DFT results

At the GGA-PBE level, the (110) surface of Mg2SO [P4/mmm] (9.7 Å film) shows an E_vac − E_VBM of 5.6 eV. At the GGA-PBEsol level, the (100) surface of orthorhombic LaScO3 [Pnma] (5.8 Å film) shows an EA of 2.0 eV. According to r²SCAN, Ca3Ag3AsP2 [P-62m] has a largest normal-mode wavenumber at the simulation cell's Brillouin-zone center of 267.6 cm⁻¹ and an E_mix (ref. CaAgP and CaAgAs, both P-62m) of -0.584 meV/atom. As measured, bulk In2O3 (Ia-3) has a band gap of 2.61 eV. At the HSE06@PBE level, the (0001) face of corundum-type indium oxide [R-3c, no. 167] (9.7 Å film) shows a computed lowest direct bandgap of 2.809 eV.